Simulation summary

PBE+D3(BJ) run on TiSeTe [P3m1, #156] finished: stiffness matrix element C13 = 17.20 GPa, stiffness matrix element C33 = 55.00 GPa, stiffness matrix element C44 = 21.74 GPa, ν_VRH = 0.222
PBE+D3(BJ) run on Ga₄TeSe₂S [P3m1, #156] finished: stiffness matrix element C13 = 11.87 GPa, stiffness matrix element C33 = 35.66 GPa, stiffness matrix element C44 = 11.49 GPa
GGA-PBE run on VTiC2 [P4/mmm] finished: stiffness matrix element C13 = 119.6 GPa, stiffness matrix element C33 = 606.8 GPa, stiffness matrix element C44 = 183.4 GPa, ν_VRH = 0.208, longitudinal wave speed cL in a polycrystal = 10.12 km/s, shear sound speed (polycrystalline) = 6.143 km/s
PBE+D3 run on ordered In₀.₅Ga₀.₅S [R3m, #160] finished: stiffness matrix element C13 = 13.13 GPa, stiffness matrix element C33 = 36.02 GPa, stiffness matrix element C44 = 12.80 GPa
GGA-PBEsol run on niobium titanium nitride NbTiN₂ [P4/mmm, #123] finished: stiffness matrix element C13 = 135.5 GPa, stiffness matrix element C33 = 703.8 GPa, stiffness matrix element C44 = 129.5 GPa, ν_VRH = 0.269, longitudinal wave speed cL in a polycrystal = 8.836 km/s, shear sound speed (polycrystalline) = 4.971 km/s
GGA-PBE run on yttrium scandium indium nitride YScInN₃ [I4mm, #107] finished: stiffness matrix element C13 = 114.3 GPa, stiffness matrix element C33 = 237.4 GPa, stiffness matrix element C44 = 112.8 GPa
GGA-PBEsol run on ordered Ta₀.₅Nb₀.₅N [P6̄m2, #187] finished: stiffness matrix element C13 = 179.5 GPa, stiffness matrix element C33 = 660.6 GPa, stiffness matrix element C44 = 212.8 GPa, ν_VRH = 0.242, longitudinal wave speed cL in a polycrystal = 7.300 km/s, shear sound speed (polycrystalline) = 4.260 km/s
PBE+D3 run on LiSbS₂ [R3̄m, #166] finished: stiffness matrix element C13 = 25.38 GPa, stiffness matrix element C33 = 73.04 GPa, stiffness matrix element C44 = 27.34 GPa, ν_VRH = 0.235, longitudinal wave speed cL in a polycrystal = 4.763 km/s, shear sound speed (polycrystalline) = 2.802 km/s
r2SCAN+rVV10 run on hcp aluminum finished: stiffness matrix element C13 = 61.71 GPa, stiffness matrix element C33 = 143.4 GPa, stiffness matrix element C44 = 20.96 GPa, ν_VRH = 0.347, longitudinal wave speed cL in a polycrystal = 6.819 km/s, shear sound speed (polycrystalline) = 3.301 km/s; vs lab value: Al (Fm-3m): Poisson's ratio 0.34 (bulk), longitudinal speed of sound 6.4 km/s (isotropic material), transverse speed of sound 3040 m/s (298 K, rolled)
GGA-PBE run on YSc3InN5 [R3m] finished: stiffness matrix element C13 = 86.30 GPa, stiffness matrix element C33 = 364.2 GPa, stiffness matrix element C44 = 102.3 GPa, ν_VRH = 0.232, longitudinal wave speed cL in a polycrystal = 7.870 km/s, shear sound speed (polycrystalline) = 4.647 km/s
GGA-PBEsol run on Zn₃SSeTe [P3m1, #156] finished: stiffness matrix element C13 = 37.05 GPa, stiffness matrix element C33 = 116.8 GPa, stiffness matrix element C44 = 23.89 GPa, ν_VRH = 0.304, longitudinal wave speed cL in a polycrystal = 4.354 km/s, shear sound speed (polycrystalline) = 2.312 km/s
GGA-PBE run on titanium niobium boride TiNbB₂ [P4/mmm, #123], lattice parameters set to TiNbC₂ values finished: stiffness matrix element C13 = 118.2 GPa, stiffness matrix element C33 = 676.7 GPa, stiffness matrix element C44 = 104.9 GPa, unscreened plasma energy averaged over polarisation directions = 6.509 eV, ab-plane unscreened plasma frequency = 6.439 eV, c-axis unscreened plasma energy = 6.649 eV